r2SCAN gives Hg<sub>5</sub>Ta<sub>2</sub>Te<sub>2</sub>S<sub>2</sub> (#164) (remark: with spin-orbit coupling) a decomposition energy (negative if stable) of 87 meV per atom.
r2SCAN predicts that Sc<sub>2</sub>TaNbSi<sub>4</sub>O<sub>16</sub> (#115) (remark: with spin-orbit coupling) has a decomposition energy (negative if stable) of 41 meV per atom.